## tetragonal EuFe4Al8 (I4/mmm, no. 139)
r2SCAN results
dω_max/dP: 5.8 cm-1/GPa
Grueneisen coefficient of the highest-lying vibrational mode: 1.62
minimum mode Grüneisen parameter for frequencies at or above 50 cm-1: 0.78
B: 103 GPa